First-principles data

AgPt6Hf (Cmmm), Cmmm configuration; mBEEF (remark: doubtful: it includes the strain energy of another functional's geometry); energy per atom referenced to the P4/mmm atomic arrangement 29.79 meV atom⁻¹
Pd9Fe2Mg (I4/mmm), 67% unlike-species pairs, I4/mmm ordering; N12 (remark: doubtful: it includes the strain energy of another functional's geometry); energy per atom referenced to the P4/mmm atomic arrangement 4.461 meV atom⁻¹
ordered Ba0.75Ca0.25S (I4/mmm); DFT (r2SCAN); energy per atom referenced to the P4/mmm atomic arrangement -4.277 meV atom⁻¹
ordered In0.5Ga0.5As (Fd-3m); PET-OMat-S (machine-learned potential); energy per atom referenced to the P4/mmm atomic arrangement -31.00 meV atom⁻¹
ordered ScAs0.5Sb0.5 (Imma); DFT (LDA) (remark: doubtful: it includes the strain energy of another functional's geometry); energy per atom referenced to the P4/mmm atomic arrangement -25.46 meV atom⁻¹
AlPd6Sb (Cmmm); N12 (remark: doubtful: it includes the strain energy of another functional's geometry); energy per atom referenced to the P4/mmm atomic arrangement 6.253 meV atom⁻¹
NiFe2Hf3 (I4/mmm), 56% unlike-species pairs, I4/mmm ordering; DFT (LDA) (remark: doubtful: it includes the strain energy of another functional's geometry); energy per atom referenced to the P4/mmm atomic arrangement 0.388 meV atom⁻¹
MgCu6Ge (Amm2); DFT (LDA) (remark: doubtful: it includes the strain energy of another functional's geometry); energy per atom referenced to the P4/mmm atomic arrangement 2.945 meV atom⁻¹